First-principles data

| formula | case | theory | remark | Bader effective charge of copper in the ground state [e] | final-state partial charge on Cu from Bader analysis, including the charge of the core hole [e] | spread of the Cu 2p3/2 initial-state shifts across like atoms (highest minus lowest) [eV] |
|---|---|---|---|---|---|---|
| uncovered (111) face of copper | surface Cu atom (bonded to 9 Cu, and to C of the adsorbate; 0.1 Å above the adsorbate-free surface's top heavy atom; one of 3 alike) beside the adsorbed product of the step Pt(MeCp)Me3 → Pt(MeCp)Me2* + Me*, adsorbed at an areal density of 1.14/nm² | r²SCAN on r²SCAN+rVV10 geometries | the product may have lower forms | 0.11 | 0.61 | 0.06 |